Relaxed structures from a DFT study of these cases:
- the reaction Y(tfac)2* + Htfac(g) → Y(tfac)3* + H* (on O) (tfac = trifluoroacetylacetonate) at a top Y atom (originally bonded to 5 O) on bare bixbyite Y2O3(111)
- the reaction Y(tfac)3* + 3 H* (on O) → Y vacancy holding 3 H + Y(tfac)3(g) (tfac = trifluoroacetylacetonate) at a top Y atom (originally bonded to 5 O) on bare bixbyite Y2O3(111)
- the reaction Y* + 3 Htfac(g) → Y vacancy holding 3 H + Y(tfac)3(g) (tfac = trifluoroacetylacetonate) at a top Y atom (originally bonded to 5 O) on bare bixbyite Y2O3(111)
- the etch reaction 1/2 Y2O3(s) + 3 Htfac(g) → Y(tfac)3(g) + 1.5 H2O(g) (tfac = trifluoroacetylacetonate) of bulk Y2O3 (Ia-3)
- a top Y atom (originally bonded to 5 O) carrying 2 tfac (the surface has 2 H on its O atoms; tfac = trifluoroacetylacetonate) on bare bixbyite Y2O3(111)
- a top Y atom (originally bonded to 5 O) carrying 3 tfac (the surface has 3 H on its O atoms; tfac = trifluoroacetylacetonate) on bare bixbyite Y2O3(111)

They can include metastable forms and reference structures, such as a clean host or a free molecule. Learned potentials proposed many of the starting structures, and made any amorphous part.

A slab (C15F9H15O78Y48), relaxed in r2SCAN+rVV10 with the first 40 atoms held:
165
Lattice="14.9658 0 0 -7.4829 12.9608 0 0 0 27.5" pbc="T T F"
O -0.028 6.558 6
O -1.793 9.699 6
O 1.81 9.658 6
O 3.585 6.307 6.317
O -3.818 6.697 6.316
O 0.222 12.912 6.317
O 9.199 3.11 6.449
O 7.665 6.412 6.45
O 10.955 0.029 6.457
O 5.573 3.434 6.451
O 2.027 3.454 6.459
O 9.457 9.473 6.458
Y -0.003 8.639 6.75
Y 7.278 2.026 6.811
Y 9.565 5.29 6.811
Y 5.596 5.64 6.811
Y -1.866 5.791 6.893
Y 3.394 8.45 6.894
Y -1.538 11.675 6.894
Y 11.103 2.109 7.04
Y 3.754 2.286 7.041
Y 1.62 5.534 7.039
Y 7.582 8.562 7.041
Y -3.504 8.785 7.039
Y 1.873 11.597 7.039
Y 0.318 2.337 7.259
Y -5.621 11.512 7.259
Y 5.294 12.068 7.259
O 1.976 0.774 7.368
O 13.301 1.325 7.368
O 7.161 10.857 7.368
O 5.379 0.816 7.641
O 11.563 4.25 7.64
O 5.496 7.889 7.642
O -0.355 4.382 7.806
O 3.86 10.463 7.805
O -3.515 11.071 7.805
O -1.696 7.598 8.076
O 1.743 7.694 8.076
O -0.058 10.624 8.076
O 7.553 2.269 8.989
O 5.661 5.284 8.972
O 9.21 5.395 8.967
O 11.002 1.9 9.226
O 3.626 2.481 9.212
O 7.815 8.567 9.211
O -4.063 8.646 9.338
O 1.996 5.14 9.356
O -5.805 11.662 9.435
O 2.044 12.158 9.389
O 5.515 12.155 9.442
O 0.291 2.105 9.456
Y 2.151 0.886 9.816
Y 5.62 1.331 9.834
Y 11.008 4.161 9.811
Y 5.853 7.448 9.818
Y 7.169 10.66 9.816
Y 13.111 1.391 9.856
Y 0.006 4.339 9.986
Y 7.48 4.309 10
Y -3.746 10.776 9.989
Y 3.718 10.804 10.03
Y 3.94 4.484 10.206
Y 1.815 7.277 10.207
Y 9.381 7.28 10.215
Y -2.16 7.747 10.191
Y 0.294 10.937 10.205
Y 9.116 1.213 10.332
O -0.298 6.529 10.604
O 1.99 9.463 10.627
O -1.734 9.925 10.57
O -1.988 3.513 10.666
O 5.45 9.461 10.675
O -3.435 12.93 10.677
O 11.337 6.153 10.84
O 3.936 6.735 10.812
O 7.182 0.067 10.86
O 5.709 3.285 11.022
O 9.27 3.378 11.027
O 7.42 6.345 11.059
O 7.565 10.979 11.939
O 13.15 0.964 12.022
O 1.791 1.095 11.993
H 9.427 4.461 12.081
O 0.367 4.261 12.232
O -3.992 10.538 12.223
O 3.638 11.152 12.254
O 3.41 4.317 12.439
O 9.574 7.825 12.353
O 9.51 0.839 12.542
O 0.201 10.677 12.479
O 1.633 7.343 12.673
O -2.008 7.844 12.655
Y -0.332 6.341 12.777
Y -1.87 10.054 12.771
Y -1.555 3.138 12.887
Y 2.151 9.606 12.885
Y -3.985 12.699 12.917
O 9.463 4.918 12.983
Y 3.797 6.579 12.974
Y 5.611 9.968 12.96
Y 11.221 6.406 13.055
Y 9.008 9.889 13.133
Y -0.025 12.904 13.107
Y 1.81 2.886 13.153
Y 5.452 3.502 13.186
Y 7.729 6.605 13.249
Y 7.477 12.941 13.248
Y 11.528 0.075 13.317
O 7.113 2.156 13.265
O 5.728 5.648 13.447
O -2.025 5.177 13.579
O 4.002 8.62 13.564
O -2.008 12.108 13.622
O 7.256 8.665 13.691
O 11.462 2.447 13.807
Y 9.123 2.756 13.77
O 3.82 1.946 14.023
O 0.017 2.084 14.024
O -5.685 11.893 14.024
O 5.767 11.871 14.046
O 1.558 11.182 14.67
H 11.493 2.642 14.753
H 4.079 1.634 14.896
O 7.695 4.497 14.991
O 9.625 6.767 14.968
O 8.248 0.876 15.264
F -0.679 9.284 15.308
O 10.944 0.391 15.511
F 1.399 8.702 15.479
C 0.892 11.017 15.733
F 5.384 3.759 15.891
C 7.291 5.216 15.934
O 9.985 3.103 15.986
C 0.489 9.56 15.99
C 9.067 6.98 16.083
C 7.93 0.397 16.377
C 7.865 6.355 16.494
H 5.326 11.927 16.54
C 5.959 4.782 16.592
F 5.057 5.769 16.641
H 9.365 9.01 16.621
C 0.404 11.956 16.62
C 11.334 0.467 16.697
H -4.208 7.962 16.917
C 9.671 8.02 16.978
C 10.51 2.794 17.09
H 7.808 2.339 17.251
F 0.276 9.229 17.256
C 4.572 12.243 17.267
H 7.377 6.764 17.368
H 3.859 11.417 17.358
H 6.393 1.312 17.509
C 7.487 1.325 17.468
C 11.124 1.62 17.505
H -0.065 11.607 17.529
F 10.878 5.087 17.6
F 6.132 4.331 17.842
H 9.352 7.921 18.014
C 10.416 3.935 18.122
H 5.018 12.438 18.241
H 7.853 1.01 18.445
H 11.507 1.595 18.514
F 9.127 4.147 18.466
F 11.094 3.716 19.259

A slab (C15F9H15O78Y48), relaxed in r2SCAN+rVV10 with the first 40 atoms held:
165
Lattice="14.9658 0 0 -7.4829 12.9608 0 0 0 27.5" pbc="T T F"
O -0.028 6.558 6
O -1.793 9.699 6
O 1.81 9.658 6
O 3.585 6.307 6.317
O -3.818 6.697 6.316
O 0.222 12.912 6.317
O 9.199 3.11 6.449
O 7.665 6.412 6.45
O 10.955 0.029 6.457
O 5.573 3.434 6.451
O 2.027 3.454 6.459
O 9.457 9.473 6.458
Y -0.003 8.639 6.75
Y 7.278 2.026 6.811
Y 9.565 5.29 6.811
Y 5.596 5.64 6.811
Y -1.866 5.791 6.893
Y 3.394 8.45 6.894
Y -1.538 11.675 6.894
Y 11.103 2.109 7.04
Y 3.754 2.286 7.041
Y 1.62 5.534 7.039
Y 7.582 8.562 7.041
Y -3.504 8.785 7.039
Y 1.873 11.597 7.039
Y 0.318 2.337 7.259
Y -5.621 11.512 7.259
Y 5.294 12.068 7.259
O 1.976 0.774 7.368
O 13.301 1.325 7.368
O 7.161 10.857 7.368
O 5.379 0.816 7.641
O 11.563 4.25 7.64
O 5.496 7.889 7.642
O -0.355 4.382 7.806
O 3.86 10.463 7.805
O -3.515 11.071 7.805
O -1.696 7.598 8.076
O 1.743 7.694 8.076
O -0.058 10.624 8.076
O 7.554 2.268 8.989
O 5.661 5.284 8.972
O 9.21 5.396 8.967
O 11.002 1.9 9.226
O 3.626 2.481 9.212
O 7.815 8.567 9.211
O -4.063 8.646 9.338
O 1.995 5.14 9.357
O -5.805 11.662 9.435
O 2.044 12.159 9.389
O 5.515 12.155 9.442
O 0.291 2.105 9.456
Y 2.151 0.886 9.815
Y 5.621 1.332 9.834
Y 11.008 4.162 9.811
Y 5.853 7.447 9.818
Y 7.169 10.66 9.815
Y 13.111 1.391 9.856
Y 0.006 4.339 9.987
Y 7.48 4.31 10
Y -3.746 10.775 9.989
Y 3.718 10.805 10.03
Y 3.94 4.484 10.207
Y 1.815 7.276 10.208
Y 9.381 7.28 10.216
Y -2.16 7.747 10.191
Y 0.294 10.937 10.205
Y 9.116 1.214 10.333
O -0.299 6.529 10.604
O 1.99 9.463 10.626
O -1.733 9.925 10.57
O -1.988 3.513 10.667
O 5.45 9.462 10.674
O -3.435 12.929 10.677
O 11.337 6.153 10.841
O 3.936 6.735 10.812
O 7.182 0.067 10.861
O 5.71 3.285 11.022
O 9.271 3.379 11.024
O 7.421 6.345 11.059
O 7.565 10.978 11.939
O 13.149 0.964 12.022
O 1.792 1.096 11.992
H 9.426 4.457 12.084
O 0.366 4.261 12.232
O -3.992 10.538 12.223
O 3.638 11.152 12.253
O 3.409 4.317 12.438
O 9.574 7.824 12.355
O 9.511 0.841 12.545
O 0.201 10.676 12.481
O 1.632 7.343 12.672
O -2.009 7.844 12.657
Y -0.333 6.341 12.778
Y -1.869 10.053 12.771
Y -1.556 3.138 12.887
Y 2.153 9.606 12.884
Y -3.984 12.7 12.915
O 9.462 4.913 12.986
Y 3.797 6.578 12.974
Y 5.612 9.968 12.959
Y 11.219 6.404 13.058
Y 9.008 9.89 13.134
Y -0.024 12.904 13.107
Y 1.81 2.886 13.153
Y 5.454 3.502 13.186
Y 7.729 6.604 13.25
Y 7.476 12.942 13.247
Y 11.528 0.074 13.318
O 7.115 2.155 13.266
O 5.728 5.649 13.444
O -2.026 5.176 13.58
O 4.003 8.619 13.56
O -2.008 12.108 13.622
O 7.256 8.664 13.69
O 11.462 2.447 13.813
Y 9.123 2.753 13.78
O 3.821 1.946 14.022
O 0.017 2.084 14.023
O -5.685 11.896 14.02
O 5.768 11.871 14.045
O 1.562 11.187 14.668
H 11.496 2.639 14.759
H 4.078 1.633 14.896
O 7.685 4.496 14.992
O 9.623 6.763 14.973
O 8.244 0.874 15.268
F -0.642 9.26 15.323
O 10.942 0.388 15.513
F 1.446 8.71 15.484
C 0.905 11.017 15.736
F 5.371 3.764 15.893
C 7.284 5.215 15.937
O 9.978 3.098 15.996
C 0.525 9.554 15.998
C 9.068 6.97 16.092
C 7.922 0.393 16.379
C 7.866 6.347 16.502
C 5.947 4.788 16.592
F 5.048 5.778 16.631
H 9.536 8.987 16.573
H 5.334 11.934 16.553
C 0.409 11.952 16.623
C 11.324 0.458 16.701
H -4.198 7.811 17.04
C 9.692 7.989 16.997
C 10.492 2.78 17.103
H 7.781 2.332 17.252
F 0.325 9.223 17.267
H 3.858 11.398 17.332
C 4.562 12.232 17.269
H 7.381 6.752 17.381
H 6.366 1.301 17.492
C 7.461 1.317 17.465
C 11.105 1.605 17.515
H -0.055 11.599 17.533
F 10.862 5.067 17.637
F 6.113 4.343 17.844
H 9.277 7.974 18.002
C 10.388 3.913 18.143
H 4.988 12.418 18.253
H 7.816 1.004 18.447
H 11.48 1.574 18.527
F 9.095 4.128 18.47
F 11.048 3.682 19.288

A slab (C15F9H15O78Y48), relaxed in r2SCAN+rVV10 with the first 40 atoms held:
165
Lattice="14.9658 0 0 -7.4829 12.9608 0 0 0 27.5" pbc="T T F"
O -0.028 6.558 6
O -1.793 9.699 6
O 1.81 9.658 6
O 3.585 6.307 6.317
O -3.818 6.697 6.316
O 0.222 12.912 6.317
O 9.199 3.11 6.449
O 7.665 6.412 6.45
O 10.955 0.029 6.457
O 5.573 3.434 6.451
O 2.027 3.454 6.459
O 9.457 9.473 6.458
Y -0.003 8.639 6.75
Y 7.278 2.026 6.811
Y 9.565 5.29 6.811
Y 5.596 5.64 6.811
Y -1.866 5.791 6.893
Y 3.394 8.45 6.894
Y -1.538 11.675 6.894
Y 11.103 2.109 7.04
Y 3.754 2.286 7.041
Y 1.62 5.534 7.039
Y 7.582 8.562 7.041
Y -3.504 8.785 7.039
Y 1.873 11.597 7.039
Y 0.318 2.337 7.259
Y -5.621 11.512 7.259
Y 5.294 12.068 7.259
O 1.976 0.774 7.368
O 13.301 1.325 7.368
O 7.161 10.857 7.368
O 5.379 0.816 7.641
O 11.563 4.25 7.64
O 5.496 7.889 7.642
O -0.355 4.382 7.806
O 3.86 10.463 7.805
O -3.515 11.071 7.805
O -1.696 7.598 8.076
O 1.743 7.694 8.076
O -0.058 10.624 8.076
O 7.562 2.263 8.989
O 5.676 5.288 8.967
O 9.207 5.409 8.973
O 11.006 1.902 9.227
O 3.619 2.479 9.211
O 7.812 8.557 9.211
O 1.996 5.148 9.347
O 0.289 2.108 9.449
O -4.07 8.647 9.355
O -5.806 11.65 9.438
O 2.048 12.162 9.384
O 5.528 12.15 9.445
Y 2.148 0.877 9.823
Y 5.613 1.327 9.841
Y 11.016 4.166 9.809
Y 5.849 7.438 9.803
Y 7.184 10.65 9.807
Y 13.118 1.394 9.864
Y 0.014 4.336 9.995
Y 7.47 4.29 9.997
Y -3.738 10.791 10.005
Y 3.714 10.811 10.01
Y 3.939 4.485 10.197
Y 1.821 7.275 10.206
Y 9.374 7.282 10.228
Y -2.156 7.751 10.192
Y 0.3 10.935 10.205
Y 9.123 1.214 10.336
O -0.294 6.537 10.609
O 2.007 9.465 10.625
O -1.724 9.925 10.568
O -1.988 3.515 10.671
O 5.45 9.465 10.653
O -3.431 12.933 10.691
O 3.949 6.753 10.796
O 7.193 0.064 10.862
O 11.322 6.168 10.854
O 5.704 3.274 11.005
O 9.282 3.384 11.019
O 7.408 6.326 11.083
O 1.695 1.022 11.954
O 13.153 0.958 12.029
O 7.583 10.846 11.97
H 9.436 4.397 12.069
O 0.362 4.269 12.231
O -3.981 10.507 12.233
O 3.666 11.15 12.248
O 3.375 4.392 12.377
O 9.47 7.799 12.411
O 9.537 0.832 12.544
O 0.231 10.663 12.473
O 1.648 7.355 12.685
O -2.015 7.834 12.662
Y -0.313 6.327 12.781
Y -1.851 10.051 12.77
Y -1.523 3.129 12.902
Y 2.167 9.591 12.884
Y 5.562 10.034 12.878
O 9.468 4.881 12.977
Y 3.819 6.554 12.961
Y -3.931 12.816 12.993
Y 1.884 2.838 13.128
Y 11.24 6.397 13.058
Y -0.017 12.899 13.105
Y 5.36 3.379 13.192
Y 7.76 6.424 13.239
Y 9.106 9.931 13.152
Y 11.546 0.086 13.344
O 7.145 2.164 13.258
Y -7.46 12.954 13.262
O 5.736 5.614 13.499
O 4.069 8.618 13.549
O -2.027 5.174 13.588
O -1.964 12.068 13.619
O 3.808 1.938 13.719
O 11.488 2.427 13.841
Y 9.136 2.721 13.797
O 0.042 2.067 14.022
O 7.247 8.626 13.985
O -5.663 11.891 14.037
O 5.777 11.852 14.012
O 1.592 11.187 14.655
H 11.501 2.604 14.792
H 6.805 8.565 14.84
O 9.684 6.751 14.997
O 7.777 4.56 15.053
O 8.286 0.856 15.257
F -0.514 9.178 15.306
F 1.592 8.724 15.529
O 11.005 0.337 15.566
C 0.944 11.006 15.725
O 10.004 3.035 15.998
F 5.456 3.799 15.959
C 7.344 5.274 15.983
C 0.624 9.533 16.007
C 9.129 7.017 16.101
C 7.875 0.368 16.339
C 7.914 6.428 16.53
H 9.566 9.057 16.534
C 6.018 4.822 16.639
C 0.404 11.932 16.596
F 5.115 5.81 16.697
C 11.049 0.392 16.81
F 3.781 10.978 16.829
H -4.12 7.928 16.966
C 9.765 8.069 16.965
H 6.175 1.301 17.163
H 7.632 2.289 17.22
C 10.25 2.723 17.195
F 0.404 9.215 17.275
C 7.254 1.279 17.352
H 7.43 6.854 17.399
H -0.074 11.572 17.495
C 4.131 12.087 17.492
F 5.473 12.137 17.52
C 10.708 1.463 17.637
F 6.217 4.389 17.898
H 10.567 4.694 17.922
H 9.388 8.067 17.986
C 10.022 3.798 18.228
H 8.963 4.066 18.243
H 7.414 0.937 18.373
H 10.84 1.327 18.701
F 3.71 11.942 18.766
H 10.33 3.505 19.229

A slab (C15F9H15O78Y48), relaxed in r2SCAN+rVV10 with the first 40 atoms held:
165
Lattice="14.9658 0 0 -7.4829 12.9608 0 0 0 27.5" pbc="T T F"
O -0.028 6.558 6
O -1.793 9.699 6
O 1.81 9.658 6
O 3.585 6.307 6.317
O -3.818 6.697 6.316
O 0.222 12.912 6.317
O 9.199 3.11 6.449
O 7.665 6.412 6.45
O 10.955 0.029 6.457
O 5.573 3.434 6.451
O 2.027 3.454 6.459
O 9.457 9.473 6.458
Y -0.003 8.639 6.75
Y 7.278 2.026 6.811
Y 9.565 5.29 6.811
Y 5.596 5.64 6.811
Y -1.866 5.791 6.893
Y 3.394 8.45 6.894
Y -1.538 11.675 6.894
Y 11.103 2.109 7.04
Y 3.754 2.286 7.041
Y 1.62 5.534 7.039
Y 7.582 8.562 7.041
Y -3.504 8.785 7.039
Y 1.873 11.597 7.039
Y 0.318 2.337 7.259
Y -5.621 11.512 7.259
Y 5.294 12.068 7.259
O 1.976 0.774 7.368
O 13.301 1.325 7.368
O 7.161 10.857 7.368
O 5.379 0.816 7.641
O 11.563 4.25 7.64
O 5.496 7.889 7.642
O -0.355 4.382 7.806
O 3.86 10.463 7.805
O -3.515 11.071 7.805
O -1.696 7.598 8.076
O 1.743 7.694 8.076
O -0.058 10.624 8.076
O 7.557 2.268 8.99
O 5.661 5.283 8.971
O 9.208 5.394 8.968
O 11.001 1.902 9.227
O 3.626 2.479 9.211
O 7.814 8.566 9.209
O -4.064 8.646 9.337
O 1.993 5.14 9.357
O -5.803 11.662 9.434
O 2.044 12.16 9.389
O 5.516 12.155 9.442
O 0.29 2.105 9.457
Y 2.15 0.886 9.815
Y 5.622 1.328 9.832
Y 11.008 4.162 9.812
Y 5.85 7.449 9.815
Y 7.17 10.66 9.814
Y 13.11 1.39 9.862
Y 0.003 4.338 9.988
Y 7.479 4.308 10
Y -3.745 10.776 9.989
Y 3.719 10.808 10.033
Y 3.938 4.483 10.201
Y 1.815 7.276 10.209
Y 9.38 7.281 10.211
Y -2.16 7.748 10.191
Y 0.297 10.937 10.205
Y 9.12 1.213 10.337
O -0.299 6.53 10.606
O 1.993 9.462 10.628
O -1.732 9.925 10.568
O -1.991 3.514 10.67
O 5.451 9.463 10.671
O -3.434 12.929 10.676
O 11.335 6.154 10.843
O 3.937 6.731 10.813
O 7.185 0.069 10.864
O 5.708 3.281 11.016
O 9.271 3.383 11.037
O 7.415 6.346 11.058
O 7.573 10.977 11.934
O 13.142 0.963 12.026
O 1.793 1.095 11.991
H 9.419 4.476 12.09
O 0.36 4.262 12.234
O -3.987 10.539 12.222
O 9.57 7.826 12.346
O 3.636 11.153 12.257
O 3.407 4.313 12.431
O 9.514 0.84 12.546
O 0.204 10.675 12.475
O 1.634 7.337 12.678
O -2.01 7.847 12.658
Y -0.335 6.34 12.779
Y -1.865 10.056 12.769
Y -1.566 3.135 12.896
Y 2.157 9.606 12.887
Y -3.982 12.7 12.917
O 9.451 4.929 12.995
Y 3.798 6.572 12.974
Y 5.615 9.968 12.958
Y 1.804 2.886 13.15
Y 11.217 6.415 13.057
Y 9.014 9.893 13.129
Y -0.015 12.902 13.109
Y 5.441 3.488 13.175
Y 7.722 6.61 13.24
Y 11.533 0.067 13.345
O 7.115 2.162 13.275
Y 7.477 12.941 13.25
O 5.736 5.628 13.461
O 4.01 8.611 13.546
O -2.034 5.18 13.58
O -2.003 12.11 13.623
O 7.262 8.668 13.693
O 11.467 2.419 13.827
Y 9.128 2.76 13.767
O 3.813 1.946 14.026
O 0.015 2.085 14.021
O -5.679 11.894 14.021
O 5.775 11.865 14.025
O 1.549 11.217 14.65
H 11.466 2.583 14.781
H 4.064 1.635 14.903
O 9.635 6.825 14.988
O 7.75 4.507 15.071
O 8.264 0.884 15.266
F -0.567 9.222 15.311
F 1.537 8.748 15.508
O 10.996 0.324 15.574
C 0.909 11.034 15.725
F 5.375 3.799 15.87
C 7.259 5.291 15.911
O 10.026 3.039 15.959
C 8.933 7.173 15.981
C 0.581 9.563 16.002
H 8.723 9.254 16.303
C 7.873 0.398 16.354
C 7.746 6.512 16.386
C 5.92 4.849 16.551
F 4.995 5.812 16.582
H -4.595 8.641 16.574
C 0.385 11.961 16.606
C 9.313 8.425 16.716
C 10.997 0.386 16.817
F 3.743 10.972 16.813
H 7.151 7.013 17.138
H 7.599 2.337 17.193
C 10.248 2.742 17.163
H 6.204 1.263 17.327
F 0.373 9.238 17.269
C 7.296 1.313 17.393
H -0.08 11.601 17.512
C 3.985 12.065 17.543
C 10.673 1.478 17.627
F 6.099 4.421 17.814
H 9.079 8.375 17.779
F 5.308 12.117 17.777
H 10.609 4.71 17.878
H 8.976 4.142 18.15
C 10.025 3.836 18.175
H 7.58 1.017 18.403
H 10.771 1.346 18.695
F 3.377 11.894 18.737
H 10.291 3.544 19.189

A slab (C15F9H15O78Y48), relaxed in r2SCAN+rVV10 with the first 40 atoms held:
165
Lattice="14.9658 0 0 -7.4829 12.9608 0 0 0 27.5" pbc="T T F"
O -0.028 6.558 6
O -1.793 9.699 6
O 1.81 9.658 6
O 3.585 6.307 6.317
O -3.818 6.697 6.316
O 0.222 12.912 6.317
O 9.199 3.11 6.449
O 7.665 6.412 6.45
O 10.955 0.029 6.457
O 5.573 3.434 6.451
O 2.027 3.454 6.459
O 9.457 9.473 6.458
Y -0.003 8.639 6.75
Y 7.278 2.026 6.811
Y 9.565 5.29 6.811
Y 5.596 5.64 6.811
Y -1.866 5.791 6.893
Y 3.394 8.45 6.894
Y -1.538 11.675 6.894
Y 11.103 2.109 7.04
Y 3.754 2.286 7.041
Y 1.62 5.534 7.039
Y 7.582 8.562 7.041
Y -3.504 8.785 7.039
Y 1.873 11.597 7.039
Y 0.318 2.337 7.259
Y -5.621 11.512 7.259
Y 5.294 12.068 7.259
O 1.976 0.774 7.368
O 13.301 1.325 7.368
O 7.161 10.857 7.368
O 5.379 0.816 7.641
O 11.563 4.25 7.64
O 5.496 7.889 7.642
O -0.355 4.382 7.806
O 3.86 10.463 7.805
O -3.515 11.071 7.805
O -1.696 7.598 8.076
O 1.743 7.694 8.076
O -0.058 10.624 8.076
O 7.58 2.264 8.984
O 5.717 5.279 8.961
O 9.212 5.385 8.979
O 10.987 1.918 9.218
O 3.616 2.473 9.203
O 7.818 8.561 9.21
O 2.012 5.117 9.325
O 0.241 2.082 9.446
O -4.032 8.657 9.36
O -5.814 11.687 9.445
O 2.041 12.143 9.381
O 5.53 12.155 9.458
Y 5.585 1.327 9.818
Y 13.084 1.378 9.848
Y 10.987 4.211 9.792
Y 5.848 7.432 9.842
Y 7.199 10.638 9.838
Y 2.11 0.909 9.881
Y 0.041 4.319 9.97
Y 7.476 4.313 10.012
Y -3.731 10.8 10.013
Y 3.735 10.784 10.006
Y 3.968 4.487 10.149
Y 9.119 1.178 10.247
Y 1.844 7.254 10.208
Y 9.404 7.304 10.226
Y -2.094 7.726 10.229
Y 0.269 10.889 10.226
O -2.033 3.528 10.601
O -0.246 6.435 10.623
O 1.988 9.482 10.582
O -1.731 9.933 10.635
O 4.003 0.045 10.715
O 5.467 9.451 10.686
O 7.169 0.049 10.843
O 3.947 6.702 10.827
O 11.338 6.181 10.881
O 5.765 3.236 11.013
O 9.272 3.361 11.136
O 7.42 6.322 11.085
O 7.574 10.936 11.985
O 12.99 1.042 12.105
O 1.562 1.165 12.067
H 9.622 4.833 12.142
O 0.224 4.077 12.232
O 3.395 4.282 12.242
O -4.044 10.627 12.167
O 3.691 11.136 12.213
O 9.523 7.827 12.331
O 9.567 0.862 12.46
O 1.639 7.41 12.505
O -1.79 7.795 12.57
O 0.239 10.687 12.639
Y -1.715 3.257 12.72
Y 2.192 9.549 12.816
Y -0.187 6.244 12.857
Y -2.012 10.021 12.895
Y 5.648 9.885 12.983
Y -4.021 12.863 12.992
Y -0.129 12.88 13.021
O 9.589 5.066 13.089
Y 3.663 6.442 13.078
Y 7.471 12.793 13.124
Y 5.375 3.37 13.175
Y -3.669 6.738 13.184
Y 1.975 3.072 13.266
Y 7.68 6.608 13.278
Y 9.193 9.841 13.295
Y 9.128 2.822 13.378
Y 3.964 12.888 13.356
O 7.173 2.106 13.462
O 5.686 5.556 13.504
O 4.019 8.536 13.527
O -2.094 5.188 13.614
O -2.037 12.135 13.578
O 3.793 1.985 13.752
O 7.301 8.663 13.762
O 5.717 11.861 14.062
O -5.743 11.952 14.056
O 1.805 5.228 14.348
O -3.67 8.953 14.317
O -0.335 2.091 14.383
O 11.631 2.546 14.367
O 2.314 11.242 14.704
O 7.82 4.48 15.113
O 9.51 6.775 15.124
F 1.173 8.897 15.084
O 9.521 1.155 15.263
H 1.786 5.328 15.304
H -3.6 8.925 15.274
C 1.276 11.281 15.413
C 11.942 3.043 15.498
H 10.307 4.425 15.539
F -0.703 9.883 15.54
C -0.614 2.331 15.612
F 5.389 3.643 15.793
C 0.626 9.922 15.785
C 8.544 0.75 15.949
C 7.207 5.222 15.919
F 1.701 2.597 15.991
C 0.616 12.364 15.974
C 8.801 7.117 16.108
C 13.185 2.815 16.155
C 10.927 3.851 16.23
C 7.597 6.454 16.445
H 9.05 9.218 16.37
C 0.573 2.069 16.545
C 5.877 4.687 16.505
H 6.707 1.592 16.637
H 8.068 2.728 16.615
F 4.912 5.61 16.57
H -0.272 12.153 16.556
F 0.774 0.761 16.683
C 7.778 1.702 16.816
H 10.274 3.164 16.777
H 11.391 4.53 16.943
C 9.222 8.298 16.938
F 0.793 9.638 17.078
H -1.739 3.107 17.195
H 6.951 6.914 17.18
H -4.676 8.232 17.152
F 0.445 2.61 17.759
F 6.069 4.224 17.759
H 7.96 1.461 17.867
H 8.667 8.372 17.872
